DFT results

Compound; Symmetry; Case; Method; Result; lab value
Y6CoCu5; No. 12; -; GGA-PBEsol; density of states within about 0.4 eV of the Fermi energy 0.711 states/eV per atom; -
SiC(0 1 0) slab; No. 38; 6.3 Å thin film; r²SCAN; surface formation energy 2.68 J/m^2; SiC (phase not stated): mean surface energy = 2.8 J/m² (ceramic)